When O8 Si3 Ti1 (space group P3m1) (under biaxial strain of +3% in the (101̄0) plane) is calculated with SevenNet-l3i5 (machine-learned potential), the cell volume per atom is 19.5 Å^3/atom.